| Compound | Symmetry | System | Theory | Remark | Result |
|---|---|---|---|---|---|
| ordered W0.5Mo0.5S2 | R3m, rhombohedral | +2% (0001) biaxial strain | PBE+D3(BJ) | - | ε_⊥ (normal to the (0001) plane) -0.988 % |
| ordered InSe0.5S0.5 | P6_3mc, hexagonal | - | PBE+D3(BJ) | - | directionally averaged hole effective mass (harmonic mean) 0.203 mₑ; G_Hill 14.82 GPa; VRH Young's modulus 37.83 GPa; elastic tensor component C11 67.60 GPa; elastic tensor component C12 22.14 GPa |
| PtPdSn2 intermetallic | P-3m1, trigonal | - | GGA-PBE | without LO-TO splitting | highest phonon wavenumber at q = 0 (without LO–TO splitting) 196 cm-1 |
| In4YB3N8 | P3m1, trigonal | - | MACE-MPA-0 (machine-learned potential) | - | lowest optical-branch frequency at the BZ center (negative for an imaginary mode) -377.5 cm-1 |